First-principles data

[r²SCAN+rVV10] α-cristobalite SiO2(101) with a single-silanol density of 4.9 nm⁻², band of the Si-O stretch of OH bonded to Si (mixed with the motion of the slab's own bonds; one mode per cell) at the reacting site after the step O-MoCl3(OH)* + H2O → O-MoCl2(OH)2* + HCl (earlier: MoCl5 binds at O-H and loses Cl as HCl, then H2O replaces the grafted group's Cl with OH, releasing HCl), 1.6 nm² supercell (remark: such values missed their lab check in r2SCAN+rVV10; the product may have lower forms): harmonic frequency ω = 930 cm⁻¹, harmonic band position after H → D exchange = 941 cm⁻¹